We ran r2SCAN+U, harmonic on Ta3HfCu3O11 (R-3c) and found that its lowest optical phonon at Γ (negative if imaginary) by r2SCAN+U is -15 cm⁻¹, its highest phonon at Γ without the LO shift by r2SCAN+U is 875 cm⁻¹, its lowest phonon among the waves that double the cell (negative if imaginary) by r2SCAN+U is -15 cm⁻¹, its most imaginary phonon (negative, or 0 if there is none) by r2SCAN+U is -15 cm⁻¹ and its top of the phonon spectrum by r2SCAN+U is 884 cm⁻¹.
When MoLi4O5 (Cc) is calculated with r2SCAN+U, harmonic, the lowest optical phonon at Γ (negative if imaginary) by r2SCAN+U is 113 cm⁻¹, the highest phonon at Γ without the LO shift by r2SCAN+U is 845 cm⁻¹, the lowest phonon among the waves that double the cell (negative if imaginary) by r2SCAN+U is 65 cm⁻¹, the most imaginary phonon (negative, or 0 if there is none) by r2SCAN+U is 0 cm⁻¹, the top of the phonon spectrum by r2SCAN+U is 868 cm⁻¹ and the mean phonon frequency by r2SCAN+U is 395 cm⁻¹.